Computed values

Task: estimate the r2SCAN+D3(BJ)+SOC result for the (11-20) surface of LaYPS (space group R3m) (10.1 Å film).
Answer: work function φ 2.6 eV

Q: What does HISS give for a (11-20)-oriented surface of AgGe2La2Pd (space group P-6m2) (film thickness 11.0 Å)?
A: The work function φ is 4.0 eV.

Q: What does DFT (r2SCAN) give for the (11-20) surface of TiW6 (space group R-3) (11.8 Å film)?
A: The work function φ is 4.5 eV.

Task: estimate the hybrid DFT (HSE06) result for the (001) surface of Ti6AuGa5 (space group Immm) (11.8 Å film).
Answer: work function φ 4.2 eV

When BTa (Cmcm) is measured, the work function is 2.89 eV.
Task: estimate the DFT (LDA) result for a (100)-oriented surface of BTa (space group Cmcm) (film thickness 9.8 Å).
Answer: work function φ 4.5 eV

Q: What does DFT (PBEsol) give for a (110)-oriented surface of IrNi3 (space group P4/mmm) (film thickness 11.0 Å)?
A: The work function φ is 5.3 eV.

Q: What does EV93 give for a (100)-oriented surface of Ag7Al (space group I4/mmm) (film thickness 4.0 Å)?
A: The work function φ is 3.7 eV.

Q: What does DFT (PBEsol) give for a (11-20)-oriented surface of Be6NiZn (space group R-3m) (film thickness 7.3 Å)?
A: The work function φ is 5.0 eV.

Q: What does DFT (PBEsol) give for Sb substituting for Se (site 2 of 10) in a sheet of Hf3ZrTiSe10 (1 in 20) (remark: doubtful: it relaxed to a cell whose proportions differ from the given one's by over 8%)?
A: The work function φ is 5.3 eV.

Q: What does DFT (LDA) give for a (0001) film of Ir3Rh (about 11 Å thick)?
A: The work function φ is 5.9 eV.

Task: estimate the r2SCAN+SOC result for a (100)-oriented surface of CaGa4Ti2 (space group I4/mmm) (film thickness 3.4 Å).
Answer: work function φ 4.5 eV

Task: estimate the DFT (PBEsol) result for a (110)-oriented surface of Ag2BiIn3 (space group Fmm2) (film thickness 4.9 Å).
Answer: work function φ 4.4 eV

Task: estimate the DFT (r2SCAN) result for a slab model of the (100) surface of Ag2GaY8 (ca. 8 Å thick, in the ordered crystal's own setting, outermost Ag sites occupied by Cu).
Answer: work function φ 3.1 eV

Task: estimate the hybrid DFT (HSE06) result for a slab model of the (100) surface of GaSi2Y2 (ca. 8 Å thick, in the ordered crystal's own setting, outermost Y sites occupied by Lu).
Answer: work function φ 3.9 eV

Task: estimate the HSEsol result for a (101)-oriented surface of B2Fe2Gd (space group I4/mmm) (film thickness 10.0 Å) (remark: doubtful).
Answer: work function φ 4.8 eV

Q: What does DFT (PBEsol) give for a (010)-oriented surface of Al3Cu2Hf2NiSc (space group Amm2) (film thickness 5.6 Å)?
A: The work function φ is 3.6 eV.

Task: estimate the DFT (r2SCAN) result for a (101)-oriented surface of Ir2V (space group I41/amd) (film thickness 7.4 Å) (remark: doubtful).
Answer: work function φ 4.7 eV

Q: What does DFT (r2SCAN) give for the (10-10) surface of Ca2Au6Sb (space group P-3m1) (22.0 Å film)?
A: The work function φ is 3.8 eV.

Q: What does BEEF-vdW give for a (110)-oriented surface of half-Heusler PtScSn (film thickness 11.2 Å)?
A: The work function φ is 4.2 eV.

Q: What does DFT (r2SCAN) give for a (100)-oriented surface of Au2CaGaGe (space group P4/nmm) (film thickness 6.4 Å)?
A: The work function φ is 4.0 eV.

Task: estimate the DFT (PBEsol) result for a (100)-oriented surface of Fe3GaNi4 (space group I4/mmm) (film thickness 5.3 Å).
Answer: work function φ 4.7 eV

Task: estimate the DFT (PBEsol) result for a (11-20) film of Sr2LaTe3 (about 9 Å thick ({110} on the underlying cubic axes), with Pb for the outermost Sr).
Answer: work function φ 3.8 eV

Q: What does rev-vdW-DF2 give for a (110)-oriented surface of Hf2N3Zr2 (space group C2/m) (film thickness 9.2 Å)?
A: The work function φ is 3.5 eV.

Q: What does DFT (r2SCAN) give for a (100)-oriented surface of rutile-type IrO2 (film thickness 9.0 Å) (remark: doubtful: the cells may differ in a second way, such as a distortion that only some of them made, so their differences needn't come from the stated change)?
A: The work function φ is 6.5 eV.

Task: estimate the DFT (PBEsol) result for a (100)-oriented surface of Ni3Ru4 (space group C2/m) (film thickness 8.5 Å).
Answer: work function φ 4.7 eV

Task: estimate the HISS result for a (10-10)-oriented surface of CaGa4NiPd2 (space group R-3m) (film thickness 6.0 Å).
Answer: work function φ 4.2 eV

Q: What does DFT (PBEsol) give for a (110)-oriented surface of InPd8 (space group I4/mmm) (film thickness 5.9 Å)?
A: The work function φ is 5.1 eV.

Q: What does DFT (LDA) give for a (110)-oriented surface of CuInSn (space group F-43m) (film thickness 8.9 Å) (remark: doubtful)?
A: The work function φ is 4.3 eV.

Task: estimate the HSEsol result for the (010) surface of FeNi5 (space group Cmmm) (15.6 Å film) (remark: doubtful).
Answer: work function φ 4.3 eV

Task: estimate the DFT (PBEsol) result for a (101)-oriented surface of Ge2Y3 (space group P4/mbm) (film thickness 5.5 Å).
Answer: work function φ 3.3 eV

Q: What does hybrid DFT (HSE06) give for a (110)-oriented surface of In2Pd3Zn (space group P4/mmm) (film thickness 11.2 Å)?
A: The work function φ is 4.5 eV.

Task: estimate the DFT (PBEsol) result for a (001)-oriented surface of C3MoTi3 (space group Cmcm) (film thickness 8.6 Å).
Answer: work function φ 4.2 eV